Calculated properties

rev-vdW-DF2//r2SCAN+rVV10 run on bare TiN(100), reaction RuCpEt(CO)2 → Ru(C5H5)Et(CO)* + CO* (RuCpEt(CO)2 = dicarbonyl(cyclopentadienyl)(ethyl)ruthenium), 1.16 nm² cell (remark: r2SCAN+rVV10 missed its lab check on barriers) finished: activation barrier (from the adsorbed state) = 1.09 eV, transition-state energy (relative to the separated reactants) = -0.19 eV
transition-state theory on optB88-vdW//r2SCAN+rVV10 run on amorphous HfO2 with 6.7 OH per nm², reaction O-H* + Si2H6 → O-SiH2(SiH3)* + H2, 1.19 nm² cell, gas at 10 Pa (remark: r2SCAN+rVV10 missed its lab check on sticking probabilities; one patch of a glass that a learned potential made) finished: Arrhenius activation energy of the reaction from the adsorbed state (250 °C) = 0.72 eV, log10 of the rate constant of the reaction from the adsorbed state in s⁻¹ (250 °C) = 3.8, log10 of the reverse rate constant in s⁻¹ (250 °C) = 2.6, log10 of the reaction probability per collision (250 °C) = -5.9
transition-state theory on HSE06-D3(BJ)//r2SCAN+rVV10 run on a-SiO2 slab with 4.1 surface OH per nm², reaction O-H* + AlH3(NMe3) → O-AlH2(NMe3)* + H2 (AlH3(NMe3) = trihydrido(trimethylamine)aluminium), 1.45 nm² cell, gas at 10 Pa (remark: not checked against measurements; one patch of a glass that a learned potential made; the slab has a lower form) finished: log10 of the rate constant of desorption of the gaseous product in s⁻¹ (250 °C) = 12.6
transition-state theory on r2SCAN+rVV10 run on bare W(110) slab, reaction [C2H3O2]* + WF6 → F* + [C2H3O2]WF5* at a full inhibitor layer of acetic acid (bound by AcOH → C2H3O2* + ½ H2; 7.4 per nm²), 1.48 nm² cell, gas at 10 Pa (remark: not checked against measurements; a higher saddle may lie on the way; its electronic state is in doubt; the adsorbed precursor is ionized, so this holds only at about one per cell; with estimated vibrations) finished: log10 of the prefactor of the reaction from the adsorbed state in s⁻¹ (400 °C) = 11.0, log10 of the rate constant of the reaction from the adsorbed state in s⁻¹ (400 °C) = -11.6
transition-state theory on rev-vdW-DF2//r2SCAN+rVV10 run on bare Ru(0001) slab, reaction Ru(EtCp)2 → C14H17Ru* + H* (by C-H scission; Ru(EtCp)2 = bis(ethylcyclopentadienyl)ruthenium) at a full inhibitor layer of 1,3-diisopropylimidazol-2-ylidene (bound by IiPr → C9H15N2* + ½ H2; 1.9 per nm²), 1.57 nm² cell, gas at 10 Pa (remark: not checked against measurements; with estimated vibrations) finished: Arrhenius activation energy of the reaction from the adsorbed state (250 °C) = 1.05 eV, log10 of the rate constant of the reaction from the adsorbed state in s⁻¹ (250 °C) = 2.7, log10 of the reverse rate constant in s⁻¹ (250 °C) = 9.0, log10 of the reaction probability per collision (250 °C) = -11.1
rev-vdW-DF2//r2SCAN+rVV10 run on bare Cu(110), reaction MoCl5 → MoCl4* + Cl* at a full inhibitor layer of aniline (bound by aniline → C6H6N* + ½ H2; 3.7 per nm²), less one molecule per cell,, 1.08 nm² cell (remark: not checked against measurements; other bonds change too; the inhibitors move aside, over an unknown barrier) finished: transition-state energy (relative to the separated reactants) = -2.75 eV, activation barrier (from the adsorbed state) = 0.24 eV, shift of the transition-state energy by the inhibitor (inhibited less uninhibited surface, each at its best site) = 0.87 eV, reaction energy (from the separated reactants to the adsorbed products) = -2.87 eV
transition-state theory on optB88-vdW//r2SCAN+rVV10 run on bare Mo(110) slab, reaction C5H14NSi* → CH2* + C4H12NSi* at a full inhibitor layer of (dimethylamino)trimethylsilane (bound by SiMe3(NMe2) → SiC5H14N* + ½ H2; 2.0 per nm²), 1.54 nm² cell (remark: r2SCAN+rVV10 missed its lab check on layers' densities and losses; faster ways of decomposing weren't searched; the product can fall back, so it assumes a further step that takes 1 s; the products may lie far above their lowest places; with estimated vibrations) finished: log10 of the net rate per site in s⁻¹, ignoring competing reactions (150 °C) = 1.4, log10 of the net rate per site in s⁻¹, ignoring competing reactions (250 °C) = 1.0, log10 of the net rate per site in s⁻¹, ignoring competing reactions (350 °C) = 0.7, log10 of the net rate per site in s⁻¹, ignoring competing reactions (450 °C) = 0.4